We ran r²SCAN on hexagonal Sc3Mg3Pd2Au (P-62m, no. 189) and found that its spectral width of the indefinite-permittivity range is 0.00 eV and its average interband contribution to Im(ε) in the 800–2500 nm range is 43. We ran r²SCAN on monoclinic Ca2YNbO6 (Pc, no. 7) and found that its energy separation ΔE to the next valence band is 0.00 eV.